1. AlPtNiTi (space group F-43m): DFT (r2SCAN) density 9.810 g/cm³, mean distance to the nearest neighbour 2.624 Å, lattice constant a 6.060 Å, mean distance from the Ni site to its 12 nearest neighbours 2.759 Å
2. NbN (space group Pm-3m): DFT (r2SCAN) density 6.970 g/cm³, mean distance to the nearest neighbour 2.122 Å, lattice constant a 4.244 Å, mean distance from the N site to its 4 nearest neighbours 2.122 Å; vs expt.: NbN (fcc, Fm-3m): density 8.4 g/cm³ (298 K)